r²SCAN+rVV10 gives Ba2SrAs in R3m a ρλ figure of merit along the worst transport axis of 193 ×10⁻¹⁶ Ω m² and a transport spin polarization of 64 %. r²SCAN predicts that ZnNi4La in No. 65 has an abs. cross section per particle volume (small sphere in water, 400–700 nm) of 18 μm²/μm³ and an abs. cross section per particle volume (small sphere in water, 700–1350 nm) of 4.1 μm²/μm³. r²SCAN predicts that Sc2Cu2Ge3 in Cmcm has an average Bader charge of Sc of 1.54 e, an average Bader charge of Cu of -0.22 e and an average Bader charge of Ge of -0.88 e. r²SCAN with spin–orbit coupling gives FrSbCl4 in No. 12 a hole-band spin splitting of 0.00 meV, a valence-band spin-splitting coefficient α of 0.00 eV Å, a spin splitting of the conduction band of 0.00 meV and a conduction band spin splitting parameter αc of 0.00 eV Å. r²SCAN predicts that AuYGe in No. 186 has a spectral reflectance R(λ) at 450 nm of 57 %, a spectral reflectance R(λ) at 550 nm of 64 %, a spectral reflectance R(λ) at 633 nm of 61 % and a spectral reflectance R(λ) at 650 nm of 60 %. r²SCAN predicts that CuMgAs in No. 186 has a theoretical minimum direct energy gap of 0.09 eV. r²SCAN gives Ti4CaS8 in No. 166 an atomic volume of 20.2 Å³/atom. r²SCAN+rVV10 gives Sr3Ca2Bi4 in P21/c an E_f of -1.08 eV per atom.